When TlPbI3 in No. 63 (based on the r²SCAN-rVV10 crystal structure) is calculated with r2SCAN+rVV10 with independent particles and HSE06's gap, where absorption reaches 1 per μm, the theoretical optical bandgap is 3.11 eV. In experiments on it, the band gap is 2.3 eV.
We ran r2SCAN+U with independent particles and G0W0's gap, where absorption reaches 1 per μm on rutile-type MnF2 (at the r2SCAN+U geometry) and found that its theoretical optical bandgap is 6.80 eV. When it is measured, the band gap is 9.0 eV (rutile).